crystal & space group & theory & magnetization M [Bohr magnetons per atom] \\
\hline
SbS & C2/c & PBEsol & 0.00 \\
LaAlF$_6$ (lanthanum aluminum fluoride) & R-3m & HSEsol & 0.00 \\
LuBiO$_4$ (lutetium bismuth oxide) & C2/c & HSE06+D3 & 0.00 \\
Ba$_3$Al$_2$As$_4$ (barium aluminum arsenide) & Pnma & r2SCAN+rVV10 & 0.00 \\